Simulation summary

Mo [Im3̄m, cubic], adsorbed atomic F on the (110) surface, unreconstructed, with the step along [1-11], on the vicinal (5 4 -1) surface with terraces 11.5 Å wide, one F per 8.1 Å of step, with F in the terrace's middle, bonded to 3 Mo of the terrace by PBEsol (remark: not checked against measurements) => E − E(most stable terrace site) 0.00 eV